Calculated properties

Task: estimate the LAK on r2SCAN geometries result for an O atom (bonded to 1 In and 2 Ga at 1.80 to 2.25 Å) in reduced-density amorphous InGaZnO4 (ρ = 5.53 g cm⁻³) (defect-free, quenched sample 1) (remark: such values missed their lab check; a learned potential made the glass).
Answer: ¹⁷O quadrupole coupling C_Q (eQV_zz/h) 4.34 MHz